Simulation summary

Calculations on adsorbed CHNH on Mo(111) with RPBE//rev-vdW-DF2 (remark: the same calculation in rev-vdW-DF2 missed its lab check) yield a formation energy referenced to gas-phase CH4, NH3 and H2 of 1.48 eV.
Calculations on CNH adsorbed on Ru(0001) with rev-vdW-DF2 (remark: this method missed its lab check) yield a formation energy referenced to gas-phase CH4, NH3 and H2 of 1.27 eV.
Calculations on adsorbed CF3 on Rh(111) with rev-vdW-DF2 (remark: this method missed its lab check) yield a formation energy referenced to gas-phase HF, CH4 and H2 of 2.10 eV.
Calculations on interstitial O in amorphous InGaZnO4 of low density (4.75 g/cm³) (at a site where it rests at charge 0 as a peroxide ion, with O bonded to Ga at 1.86 Å, and O bonded to Zn at 1.97 Å, In at 2.14 Å, Fermi level at the conduction band minimum, against ½O2) with DD-PBE0 (remark: a learned potential made the glass; not checked against measurements, and a related check on crystals missed; a single hole may be bound too weakly; one site in one model) yield a defect formation energy, q = -1 of -0.27 eV.
Calculations on Ir(CH3C(O)CC(CH3)O)(cod) adsorbed on Ir(111) (cod: 1,5-cyclooctadiene) with optB88-vdW//rev-vdW-DF2 (remark: the same calculation in rev-vdW-DF2 missed its lab check) yield a formation energy relative to Ir(s), CH4(g), H2O(g) and H2(g) of 10.85 eV.